Q: What does r2SCAN + T-matrix and Boltzmann transport give for erbium at the silicon position in 3C-silicon carbide (F-43m, #216) (-1 charge state, 1 × 10²⁰ defects per cm³, excluding phonon scattering by free carriers) (remark: this method missed its lab check on dopants that give free carriers; the defect's scattering is probably a little low)?
A: The lattice thermal conductivity at room temperature with defect scattering from force-constant changes only is 256 W m-1 K-1.

Q: What does HSE06 (partly with r2SCAN force constants) + T-matrix and Boltzmann transport give for phosphorus at the oxygen position in α-alumina (charge 0, 1 unpaired e⁻, defect conc. 1E20/cm³) (remark: the same calculation in r2SCAN missed its lab check; leaves out scattering by the defect's spin or reorientation)?
A: The 300 K lattice thermal conductivity k_⊥c is 27.9 W m-1 K-1 and the κ_L ∥ c at room temperature is 28.6 W m-1 K-1.

Q: What does HSE06 (partly with r2SCAN force constants) + T-matrix and Boltzmann transport give for scandium at the gallium position in indium gallium zinc oxide (R3m, #160) (ordered structure, neutral defects, concentration 1 × 10²⁰ cm⁻³, directionally averaged) (remark: the same calculation in r2SCAN missed its lab check; the real, disordered material conducts heat much less well)?
A: The k_L (T = 300 K, boundary scattering length 20 nm) is 5.78 W m-1 K-1, the k_L (T = 300 K, boundary scattering length 100 nm) is 10.5 W m-1 K-1 and the k_L (T = 300 K, boundary scattering length 1000 nm) is 17.8 W m-1 K-1.

Q: What does PBEsol (partly with r2SCAN force constants) + T-matrix and Boltzmann transport give for molybdenum at the boron position in zinc-blende boron phosphide (-1 charge state, 1 × 10²⁰ defects per cm³, excluding phonon scattering by free carriers) (remark: the same calculation in r2SCAN missed its lab check on dopants that give free carriers; from a small supercell, whose images affect the defect strongly)?
A: The lattice thermal conductivity κ_L at room temperature in the mass-only approximation for defect scattering is 151 W m-1 K-1 and the lattice thermal conductivity at room temperature with defect scattering from force-constant changes only is 218 W m-1 K-1.

Task: estimate the r2SCAN + T-matrix and Boltzmann transport result for Na on Ga's site in wurtzite GaN (P63mc) (charge -2, no free-carrier scattering, averaged over directions) (remark: this method missed its lab check on dopants that give free carriers; the defect's scattering is probably a little low).
Answer: κ_lat(300 K) at a defect concentration of 1×10¹⁷ cm⁻³ 240 W m-1 K-1, lattice thermal conductivity at room temperature for a defect concentration of 1 × 10¹⁸ cm⁻³ 238 W m-1 K-1, phonon contribution to the thermal conductivity at room temperature with 1 × 10¹⁹ defects per cm³ 217 W m-1 K-1, κ_latt(300 K) at a defect concentration of 1×10²⁰ cm⁻³ 133 W m-1 K-1 and κ_lat(300 K) at a defect concentration of 1×10²¹ cm⁻³ 45.2 W m-1 K-1

Task: estimate the PBEsol (partly with r2SCAN force constants) + T-matrix and Boltzmann transport result for a manganese substitutional in cubic diamond (carbon) (1 × 10^20 defects per cm^3, each with charge +1 and 2 unpaired electrons, no phonon scattering by free carriers) (remark: the same calculation in r2SCAN missed its lab check on dopants that give free carriers; leaves out scattering by the defect's spin or reorientation; from a small supercell, whose images affect the defect strongly).
Answer: k_L (T = 300 K, boundary scattering length 20 nm) 63.6 W m-1 K-1, k_L (T = 300 K, boundary scattering length 100 nm) 169 W m-1 K-1 and k_L (T = 300 K, boundary scattering length 1000 nm) 317 W m-1 K-1

Task: estimate the r2SCAN + T-matrix and Boltzmann transport result for carbon at the aluminum position in wurtzite aluminum nitride (P6_3mc, #186) (charge state -1, off-center C, free-carrier scattering neglected, defect concentration 1×10²⁰ cm⁻³, directionally averaged) (remark: this method missed its lab check on dopants that give free carriers).
Answer: lattice thermal conductivity κ_L at room temperature in the mass-only approximation for defect scattering 300 W m-1 K-1

Task: estimate the PBEsol (partly with r2SCAN force constants) + T-matrix and Boltzmann transport result for boron at the antimony position in gallium antimonide-I (q = -2, no scattering by free electrons or holes) (remark: the same calculation in r2SCAN missed its lab check on dopants that give free carriers; the defect's scattering is probably a little low; the host's gap nearly or wholly closes in this functional).
Answer: κ_lat(300 K) at a defect concentration of 1×10¹⁷ cm⁻³ 29.9 W m-1 K-1, lattice thermal conductivity at room temperature for a defect concentration of 1 × 10¹⁸ cm⁻³ 29.7 W m-1 K-1, phonon contribution to the thermal conductivity at room temperature with 1 × 10¹⁹ defects per cm³ 27.8 W m-1 K-1, κ_latt(300 K) at a defect concentration of 1×10²⁰ cm⁻³ 18.8 W m-1 K-1 and κ_lat(300 K) at a defect concentration of 1×10²¹ cm⁻³ 7.95 W m-1 K-1

Task: estimate the HSE06 (partly with r2SCAN force constants) + T-matrix and Boltzmann transport result for palladium at the indium position in bixbyite indium oxide (Ia-3, #206) (In position of site symmetry S6, defect charge +1, defect density 1E20/cm³, electron-phonon scattering not included) (remark: the same calculation in r2SCAN missed its lab check on dopants that give free carriers).
Answer: lattice thermal conductivity κ_L at room temperature in the mass-only approximation for defect scattering 12.7 W m-1 K-1

Q: What does r2SCAN + T-matrix and Boltzmann transport give for bismuth at the magnesium position in rock-salt magnesium oxide (+1 charge state, 1 × 10²⁰ defects per cm³, excluding phonon scattering by free carriers) (remark: this method missed its lab check on dopants that give free carriers; the defect's scattering is probably a little low)?
A: The lattice thermal conductivity at room temperature with defect scattering from force-constant changes only is 39.7 W m-1 K-1.

Task: estimate the HSE06 (partly with r2SCAN force constants) + T-matrix and Boltzmann transport result for a selenium substitutional in diamond cubic silicon (net charge +1, 1 unpaired e⁻, 1E20 defects/cc, free-carrier scattering omitted) (remark: the same calculation in r2SCAN missed its lab check on dopants that give free carriers; leaves out scattering by the defect's spin or reorientation; from a small supercell, whose images affect the defect strongly).
Answer: lattice thermal conductivity κ_L at room temperature in the mass-only approximation for defect scattering 104 W m-1 K-1 and lattice thermal conductivity at room temperature with defect scattering from force-constant changes only 96.0 W m-1 K-1

Task: estimate the r2SCAN + T-matrix and Boltzmann transport result for indium at the silicon position in β-silicon nitride (q = -3, In relaxed into a vacancy–In_i-like complex, phonon–electron scattering omitted, n_def = 1 × 10^20 cm^-3, directional avg.) (remark: this method missed its lab check on dopants that give free carriers; this method makes the pure crystal's conductivity far too high).
Answer: lattice thermal conductivity κ_L at room temperature in the mass-only approximation for defect scattering 87.7 W m-1 K-1

Q: What does r2SCAN + T-matrix and Boltzmann transport give for yttrium at the gallium position in zinc-blende gallium arsenide (F-43m, #216) (neutral, defect concentration 1 × 10²⁰ cm⁻³) (remark: this method missed its lab check)?
A: The lattice thermal conductivity κ_L at room temperature in the mass-only approximation for defect scattering is 41.0 W m-1 K-1 and the lattice thermal conductivity at room temperature with defect scattering from force-constant changes only is 21.7 W m-1 K-1.

Task: estimate the PBEsol (partly with r2SCAN force constants) + Boltzmann transport (3- and 4-phonon scattering) result for zinc-blende Ge0.5Si0.5 (chemically ordered configuration) (remark: not checked against measurements; the real, disordered material conducts heat much less well).
Answer: κ_ph at room temperature for monoisotopic material 148 W m-1 K-1

Task: estimate the PBEsol (partly with r2SCAN force constants) + T-matrix and Boltzmann transport result for the iron interstitial in c-boron nitride (+2 charge state, 1 × 10²⁰ defects per cm³, excluding phonon scattering by free carriers) (remark: the same calculation in r2SCAN missed its lab check on dopants that give free carriers; the defect's scattering is probably a little low; from a small supercell, whose images affect the defect strongly; rough, as an atom is too loosely held to be harmonic).
Answer: lattice thermal conductivity at room temperature with defect scattering from force-constant changes only (defect mass neglected) 187 W m-1 K-1

Task: estimate the r2SCAN + T-matrix and Boltzmann transport result for zinc at the aluminum position in B3 aluminum arsenide (-1 charge state, 1 × 10²⁰ defects per cm³, excluding phonon scattering by free carriers) (remark: this method missed its lab check on dopants that give free carriers; the defect's scattering is probably a little low).
Answer: lattice thermal conductivity at room temperature with defect scattering from force-constant changes only 75.8 W m-1 K-1